Calculated properties

## RuYGe3 (I4mm)
r²SCAN results
E_f: -0.5 eV atom⁻¹

## TiVMoCo (F-43m)
r²SCAN results
E_f: -0.2 eV atom⁻¹

## LiPt4Cd3 (I4/mmm)
BEEF-vdW results
E_f: -0.4 eV atom⁻¹

## ordered Mg0.2Zn0.8S (R3m)
PBEsol results
E_f: -0.9 eV atom⁻¹